r2SCAN meta-GGA predicts that NaHP2O6 (space group C2/c, No. 15) has a formation energy of -2.1 eV/atom. r2SCAN meta-GGA gives HfNb2Fe9 (space group R-3m, No. 166) a formation energy of 0.0 eV/atom. r2SCAN meta-GGA gives BaAg2SiF8 (space group P2/m) a formation energy of -2.9 eV/atom. r2SCAN+U gives NiV2O6 (space group P4_2/mnm, No. 136) a formation energy of -2.0 eV/atom. r2SCAN meta-GGA gives WFe5Pt6 (space group Cmmm, No. 65) a formation energy of -0.3 eV/atom. r2SCAN+U gives CoRhTeO6 (space group P-31c) a formation energy of -1.1 eV/atom. r2SCAN meta-GGA gives SrMg5 (space group P6/mmm) a formation energy of -0.1 eV/atom. r2SCAN meta-GGA gives Sr2PtZn7 (space group P-4m2, No. 115) a formation energy of -0.3 eV/atom. r2SCAN+rVV10 predicts that RbAgMg2Br6 (space group C2/c, No. 15) has a formation energy of -1.4 eV/atom. r2SCAN meta-GGA gives Ti3NbMn (space group C2/m, No. 12) a formation energy of 0.0 eV/atom. r2SCAN meta-GGA gives CaRh2Ga9 (space group P6/mmm) a formation energy of -0.4 eV/atom. r2SCAN+rVV10 gives TlCdSF (space group R-3m, No. 166) a formation energy of -1.2 eV/atom. r2SCAN meta-GGA gives ScFe2RuC (space group P4/mmm, No. 123) a formation energy of -0.2 eV/atom. r2SCAN meta-GGA gives CuAl2CrTi2S8 (space group Cm, No. 8) a formation energy of -1.3 eV/atom. r2SCAN meta-GGA predicts that La2Rh3PtP4 (space group P-4m2, No. 115) has a formation energy of -1.2 eV/atom. r2SCAN meta-GGA gives Cs2Ca(SeO3)2 (space group R-3m, No. 166) a formation energy of -1.8 eV/atom. r2SCAN meta-GGA predicts that Ba2BiSbO6 (space group Pn-3, No. 201) has a formation energy of -2.2 eV/atom. r2SCAN meta-GGA predicts that AgAsOSe (space group P2_1, No. 4) has a formation energy of -0.6 eV/atom. r2SCAN meta-GGA predicts that La6Mg23N (space group Fm-3m, No. 225) has a formation energy of -0.2 eV/atom. r2SCAN+U gives CoRh2TeO8 (space group Cmmm, No. 65) a formation energy of -1.1 eV/atom. r2SCAN+rVV10 predicts that BaLaCuS3 (space group Cmcm, No. 63) has a formation energy of -2.0 eV/atom. r2SCAN meta-GGA gives BaMgO2 (space group Cmcm, No. 63) a formation energy of -2.8 eV/atom. r2SCAN+rVV10 gives Li2TlInCl6 (space group R-3) a formation energy of -1.7 eV/atom. r2SCAN meta-GGA predicts that Ba3Rh3In2 (space group Pnma) has a formation energy of -0.4 eV/atom.